Simulation summary

gaseous GaMe2(iPr)⁺, doublet, cation of: isopropyldimethylgallium | ωB97X-D3(BJ) | Hirshfeld charge q(Ga) 0.65 e | Hirshfeld charge per methyl ligand -0.01 e | Hirshfeld charge on the isopropyl group 0.36 e | Ga Hirshfeld spin population 0.15 | Hirshfeld spin population on each methyl ligand 0.05 | Hirshfeld spin population on the isopropyl ligand 0.76
gaseous Ga(OEt)2, name: diethoxogallium | ωB97X-D3(BJ) | Hirshfeld charge q(Ga) 0.44 e | Hirshfeld charge on each ethoxo ligand -0.22 e | Ga Hirshfeld spin population 0.68 | Hirshfeld spin population on each ethoxo ligand 0.16
gaseous GaMe2(StBu)⁺, doublet, cation of: (tert-butanethiolato)dimethylgallium | ωB97X-D3(BJ) | Hirshfeld charge q(Ga) 0.56 e | Hirshfeld charge per methyl ligand -0.04 e | Hirshfeld charge on the tert-butanethiolato ligand 0.53 e | Ga Hirshfeld spin population 0.02 | Hirshfeld spin population on each methyl ligand 0.02 | Hirshfeld spin population on the tert-butanethiolato ligand 0.94
gaseous Ga(vinyl), name: vinylgallium | ωB97X-D3(BJ) | Hirshfeld charge q(Ga) 0.24 e | total Hirshfeld charge on the vinyl (C2H3) moiety -0.24 e
gaseous Ga(OSiH3), name: (siloxo)gallium | ωB97X-D3(BJ) | Hirshfeld charge q(Ga) 0.34 e | Hirshfeld charge on the siloxo ligand -0.34 e
gaseous GaBr3(NHMe2)⁻, doublet, anion of: tribromo(dimethylamine)gallium | ωB97X-D3(BJ) | Hirshfeld charge q(Ga) 0.17 e | least positive Hirshfeld partial charge among the bromine atoms -0.45 e | most positive bromine Hirshfeld atomic charge -0.37 e | Hirshfeld charge on the dimethylamine ligand 0.06 e | Ga Hirshfeld spin population 0.52 | lowest Hirshfeld spin population (N_α − N_β) on one Br atom 0.10
gaseous GaCl3(NHMe2)⁻, doublet, anion of: trichloro(dimethylamine)gallium | ωB97X-D3(BJ) | Hirshfeld charge q(Ga) 0.19 e | least positive Hirshfeld partial charge among the chlorine atoms -0.45 e | most positive chlorine Hirshfeld atomic charge -0.38 e | Hirshfeld charge on the dimethylamine ligand 0.07 e | Ga Hirshfeld spin population 0.58 | lowest Hirshfeld spin population (N_α − N_β) on one Cl atom 0.09
gaseous GaF3(SMe2), name: (dimethyl sulfide)trifluorogallium | ωB97X-D3(BJ) | Hirshfeld charge q(Ga) 0.56 e | per-atom F Hirshfeld charge -0.32 e | Hirshfeld charge on the dimethyl sulfide ligand 0.41 e
gaseous Ga(acac)⁻, doublet, anion of: (acetylacetonato)gallium | ωB97X-D3(BJ) | Hirshfeld charge q(Ga) 0.02 e | total Hirshfeld charge of the acac fragment -1.02 e | Ga Hirshfeld spin population 0.01 | Hirshfeld spin population on the acetylacetonato ligand 0.98
gaseous Ga(NH2)2⁻, singlet, anion of: diamidogallium | ωB97X-D3(BJ) | Hirshfeld charge q(Ga) -0.21 e | Hirshfeld charge per amido ligand -0.39 e
gaseous Ga(EtCp), name: (ethylcyclopentadienyl)gallium | ωB97X-D3(BJ) | Hirshfeld charge q(Ga) 0.14 e | EtCp ligand charge (Hirshfeld) -0.13 e
gaseous Ga(hfac)⁺, doublet, cation of: (hexafluoroacetylacetonato)gallium | ωB97X-D3(BJ) | Hirshfeld charge q(Ga) 0.84 e | Hirshfeld charge on the hexafluoroacetylacetonato ligand 0.16 e | Ga Hirshfeld spin population 0.84 | Hirshfeld spin population on the hexafluoroacetylacetonato ligand 0.16